Simulation summary

HSE06 on r²SCAN geometries run on InAlP2 (space group P-4m2) with 12.5% of the Al atoms replaced by Be (1.4×10²¹ cm⁻³), neutral dopants arranged periodically in an ordered alloy, fixed undoped r2SCAN cell, without spin-orbit interaction (remark: not checked against measurements) finished: Fermi-surface band velocity as a fraction of the undoped band's, corrected for folding by the dopant superlattice = 1.02, fraction of spectral weight remaining in the unfolded band at the Fermi surface (FS) = 95 %, contribution of beryllium orbitals to the band on the Fermi surface (FS) = 1.3 %, projection of the pristine host band onto the atom the dopant replaces, at the Fermi surface = 0.7 %
LAK on r²SCAN geometries run on Si (Fd-3m) with Pb on 0.781% of the Si sites (3.9×10²⁰ cm⁻³), periodic array of neutral dopants, at the undoped r2SCAN lattice, no spin-orbit coupling (remark: not checked against measurements) finished: conduction band velocity normalized to the undoped band's at the level one electron per dopant would reach (corrected for the dopant array's band folding) = 1, spectral weight retained by the unfolded CB at the energy that one electron per dopant would fill it to = 98 %, Pb contribution to the conduction band at the energy reached by filling it with one electron per dopant = 1.2 %, wavefunction weight of the undoped conduction band on the replaced atom, at the nominal Fermi level for one electron per impurity atom = 0.8 %
LAK on r²SCAN geometries run on anatase TiO2 (I41/amd) doped with Hf on 1.56% of the Ti sites (4.6×10²⁰ cm⁻³), neutral dopants in a periodic supercell, undoped r2SCAN lattice parameters, without SOC (remark: not checked against measurements) finished: conduction band velocity normalized to the undoped band's at the level one electron per dopant would reach (corrected for the dopant array's band folding) = 1, spectral weight retained by the unfolded CB at the energy that one electron per dopant would fill it to = 98 %, Hf contribution to the conduction band at the energy reached by filling it with one electron per dopant = 0.1 %, wavefunction weight of the undoped conduction band on the replaced atom, at the nominal Fermi level for one electron per impurity atom = 1.5 %
LAK on r²SCAN geometries run on InGaZnO4 (R3m) with P on 11.1% of the Ga sites (1.4×10²¹ cm⁻³), crystal with Ga and Zn in separate layers, periodic array of neutral dopants, at the undoped r2SCAN lattice, site symmetry m, no spin-orbit coupling (remark: not checked against measurements; another form is close in energy, and other methods may prefer it) finished: Fermi-surface band velocity as a fraction of the undoped band's, corrected for folding by the dopant superlattice = 0.99, fraction of spectral weight remaining in the unfolded band at the Fermi surface (FS) = 94 %, contribution of phosphorus orbitals to the band on the Fermi surface (FS) = 1.7 %, projection of the pristine host band onto the atom the dopant replaces, at the Fermi surface = 2.0 %
LAK on r²SCAN geometries run on Zn2SnO4 (P4122) with Ce on 25% of the Sn sites (3.1×10²¹ cm⁻³), periodic array of neutral dopants, at the undoped r2SCAN lattice, no spin-orbit coupling (remark: not checked against measurements) finished: conduction band velocity normalized to the undoped band's at the level one electron per dopant would reach (corrected for the dopant array's band folding) = 1.06, spectral weight retained by the unfolded CB at the energy that one electron per dopant would fill it to = 82 %, Ce contribution to the conduction band at the energy reached by filling it with one electron per dopant = 2.3 %, wavefunction weight of the undoped conduction band on the replaced atom, at the nominal Fermi level for one electron per impurity atom = 5.7 %